Computed values

[transition-state theory on r2SCAN+rVV10 (no better than guessing on published processes)] bare Mo(110) versus amorphous SiO2 with 4.1 OH per nm², initial uptake of tricarbonyl(trimethylenemethane)ruthenium after the inhibitor pyridine (100 Pa; a layer with a one-molecule gap in each cell wherever it stays), precursor at 10 Pa (remark: this method missed its lab check on sticking probabilities; first steps on ideal surfaces, not a film's selectivity; one patch of a glass that a learned potential made; the limits are for a further step that takes 1 s or no time; the reference surface relaxed to a lower form; the slab has a lower form; this approach missed its lab check on selectivity; uptake on Mo(110) is rough): lower limit of log_10[R_uptake(Mo(110))/R_uptake(SiO₂)] at 250 °C = -4.0, lower limit of log_10[R_uptake(Mo(110))/R_uptake(SiO₂)] at 350 °C = -3.5, upper estimate of log10 of the uptake rate on Mo(110) relative to SiO₂ at 250 °C = -2.5, upper estimate of log10 of the uptake rate on Mo(110) relative to SiO₂ at 350 °C = -0.2